Calculated properties

| crystal | symmetry | functional | r2SCAN gap without the coupling [eV] | measured |
|---|---|---|---|---|
| HfI2Br2 | P2/c | r2SCAN | 2.63 | - |
| Cu3P8S6Cl3 | Pnma | r2SCAN | 1.98 | - |
| BaZnF4 | Pnma | r2SCAN | 5.34 | - |
| YSbSe3 | R-3 | r2SCAN | 1.20 | - |
| TaI2Cl2 | Immm | r2SCAN | 1.35 | - |
| C15H10BrClO | P-1 | r2SCAN | 2.22 | - |
| SiH2Br6 | C2/c | r2SCAN | 4.56 | - |
| C5H13ClN2O2 | P21 | r2SCAN | 5.52 | - |
| trechmannite AgAsS2 | - | r2SCAN | 1.71 | AgAsS2 (phase not stated): band gap 2.08 eV (295 K, indirect, polarization perpendicular to crystal axis, indirect absorption edge) |
| Ba6BiAs2P | P21/c | r2SCAN | 1.00 | - |
| C7H6N2O8 | C2 | r2SCAN | 2.47 | - |
| potassium gallium thorium bromide (KGaThBr6) | P-31c | r2SCAN | 3.49 | - |
| monoclinic SiP2O7 | P21/c | r2SCAN | 7.00 | - |
| magnesium vanadium iridium antimonide (MgV2Ir3Sb3) | Cc | r2SCAN | 0.49 | - |
| sodium lead oxide (Na8PbO6) | R-3 | r2SCAN | 1.85 | - |
| francium bismuth fluoride (FrBiF6) | R-3 | r2SCAN | 3.91 | - |